DFT results

Within TASK, interstitial H in the SiO₂/Si(110) interface region (1.5 Å from interface 1 into the Si, q = +1: bonded to 2 Si, q = -1: bonded to 1 Si) (remark: one site in one model; a metastable level in HSE06; its depth differs with its charge; the same calculation in HSE06 missed its lab check) is found to have a transition level above valence band of Si (0/-1) of 0.55 eV.